Calculated properties

Formula & Space group & System & Functional & Remark & Mean electron mass [m_e] \\
\hline
ordered MoS$_{1.5}$Se$_{0.5}$ & P2$_1$/m, no. 11 & sheet, layer count 2 & optB88-vdW & - & 0.50 \\
Al1 Ga1 In1 P1 Sb2 & C222$_1$, no. 20 & - & DFT-r2SCAN & - & 0.07 \\
GaAl3InSb5 & Cm & - & DFT-PBEsol & - & 0.05 \\
Sb3 Sc1 Se2 Te4 & Pm, no. 6 & sheet, layer count 2 & PBE+D3(BJ) & - & 0.16 \\
Pt1 S3 Se1 Sn1 & Pm, no. 6 & sheet, 1 layer thick & DFT (LDA) & - & 0.49 \\
WMoS4 & Cm & - & DFT-PBE & doubtful & 0.64 \\
Cd6 S1 Se4 Te1 & Cm, no. 8 & - & DFT-r2SCAN & - & 0.10 \\
BaSr2Sn3O9 & P-3m1 & - & DFT-PBE & - & 0.16 \\
Al2 As1 In1 P2 & P3m1, no. 156 & - & revTPSS & - & 0.33 \\
P-AuBr & - & sheet, 1 layer thick & DFT (LDA) & doubtful & 3.36 \\
ordered In$_{0.2}$Ga$_{0.4}$Al$_{0.4}$As & Imm2, no. 44 & - & DFT (LDA) & - & 0.05 \\
ordered CsBr$_{0.5}$Cl$_{0.5}$ & P4/mmm, no. 123 & - & revPBE & - & 0.33 \\
rock-salt RbF & Fm-3m & - & DFT (LDA) & - & 0.44 \\
C1 Ge1 Si3 Sn1 & P1, no. 1 & - & DFT-r2SCAN & - & 0.23 \\
ZnSiN2 & P3m1 & - & DFT-PBE & - & 0.22 \\
ordered Na$_{0.5}$Li$_{0.5}$Ta$_{0.5}$Nb$_{0.5}$O$_3$ & R3, no. 146 & - & RPBE & - & 1.43 \\
Ge1 O6 Ti2 & C222, no. 21 & - & rSCAN & doubtful & 1.65 \\
Hf1 S1 Se1 & C2/m, no. 12 & - & r²SCAN+D3(BJ) & doubtful & 0.50 \\
ordered Si$_{0.5}$Ge$_{2.5}$N$_4$ & I-4, no. 82 & - & r²SCAN+rVV10 & - & 0.26 \\
ordered BiBr$_{1.5}$I$_{1.5}$ & Cm, no. 8 & sheet, 1 layer thick & DFT (LDA) & - & 0.41 \\
P2 S3 & C2/m, no. 12 & - & r²SCAN+D4 & doubtful: the gap is so narrow that the bands may be inverted & 0.35 \\
ordered Sn$_{0.25}$Si$_{0.25}$Ge$_{0.5}$O$_2$ & P-1, no. 2 & - & DFT-PBE & - & 0.24 \\
SnGeSi2O8 & P-1 & - & WC & - & 0.32 \\
MoW2S6 & Cm & sheet, 2 layers & PBE+D3(BJ) & doubtful & 0.39 \\